Calculated properties

## amorphous SiOC (9 at.% C, no H, modeled as Si42C10O64), reaction Si-C + NH3 → Si-NH2 + H-C of one molecule with one Si-C bond, one representative site: d(Si–C) = 1.89 Å, attacked Si neighbors 3 O + 1 C, leaving C neighbors 4 Si, ∠Si–C–Si = 107°, 114°, 117° from this bond
r²SCAN on r²SCAN+rVV10 geometries results
remark: barely checked against measurements; the glass is a bond-switching model; other bonds change too; probably about 0.2 eV too low, to judge by coupled cluster on molecules; includes the molecule's move from another atom, where it may react more easily
activation barrier (from the molecule's lowest state beside the bond): 2.86 eV